Computed values

| crystal | symmetry | system | method | remark | result |
|---|---|---|---|---|---|
| KH3O2 | P21/c, no. 14 | - | HSE06 | - | computed largest E_g near the Fermi energy 6.113 eV; computed energy gap between occupied and unoccupied states 6.113 eV |
| ScSbTe | Pnma, no. 62 | (010) face, d_slab = 4.0 Å | r2SCAN | - | computed energy gap 0.00 eV |
| MgInAl intermetallic | P4/nmm, no. 129 | - | SevenNet-0 (machine-learned potential) | doubtful: it relaxed to a cell whose proportions differ from the given one's by over 8% | atomic volume 21.9 Å3/atom |
| PdAu3 intermetallic | Pmm2, no. 25 | neutral Pd on the Au site (Pd_Au) (site 2 of 3), supercell size: 32 atoms, chemical potential limit: Au-rich | PBEsol | - | formation energy 0.15 eV |
| Ba3NbCr2O9 | P-3m1 | neutral Ba vacancy (site 2 of 2), 30-atom cell | AM05 | - | density of electronic states g(E) within roughly 0.4 eV on either side of the Fermi level 0.414 states/eV per atom; spin polarization near the Fermi level -12.64 %; total spin moment per cell 0.590 μB; highest spin magnetic moment among all atomic sites 2.407 μB |
| Y2GeCl2 | R-3m, no. 166 | neutral vacancy on the Cl sublattice (V_Cl), 35 atoms per supercell, pure elements as reference | HSE06+D3(BJ) | doubtful: it includes the strain energy of another functional's geometry | formation energy 4.75 eV |
| melilite-type Sr2CoGe2O7 | - | neutral vacancy on the O sublattice (V_O) (next to 1 Co and 1 Ge), 48-atom supercell | r²SCAN+rVV10 | - | total spin moment per cell 12 μB; highest spin magnetic moment among all atomic sites 2.549 μB |
| Y5GeTe4 | - | (001) film, about 9 Å thick, with Sc for the outermost Y | r2SCAN | - | density of electronic states g(E) within roughly 0.2 eV on either side of the Fermi level 0.527 states/eV per atom |